Calculated properties

We ran SevenNet-0 (machine-learned potential) on trigonal Co2PdPtNi2 intermetallic [P3m1] (+0.8% uniaxial strain along [0001]) and found that its volume is 12.7 Å³ per atom.

We ran PET-OMAD-S (machine-learned potential) on orthorhombic ordered PbS0.5Se0.5 [Imma] and found that its energy of formation is -0.53 eV per atom.

We ran r2SCAN+D3(BJ) on monoclinic ordered Sn0.625Ge0.375 [Cm] (Cm order with 38% unlike pairs) (remark: doubtful: it includes the strain energy of another functional's geometry) and found that its energy relative to the Cm order with 75% unlike pairs is 37.62 meV/atom.

When orthorhombic titanium tungsten oxide TiWO5 [Pmc21] is calculated with LDA (remark: doubtful: it includes the strain energy of another functional's geometry), the energy of formation is -2.63 eV per atom.

When orthorhombic ordered Sn0.5Ge0.5S [Pmn21] is calculated with rev-vdW-DF2, the energy of formation is -0.49 eV per atom.

We ran PET-OMAD-S (machine-learned potential) on Ba2TiMoO6 [P4/mmm] (-1.5% biaxial strain in the (001) plane) and found that its energy relative to the unstrained cell is 6.789 meV/atom and its mean in-plane stress, positive in tension is -5.867 GPa.

We ran PET-OMAD-S (machine-learned potential) on rhombohedral ordered Ga0.5Al0.5Sb [R3m] (+1.2% biaxial strain in the (0001) plane) and found that its energy relative to the unstrained cell is 2.752 meV/atom and its mean in-plane stress, positive in tension is 1.250 GPa.

We ran PBEsol+U on rhombohedral calcium lanthanum iron oxide Ca2LaFeO6 [R-3] and found that its net moment is 0.30 μB per atom.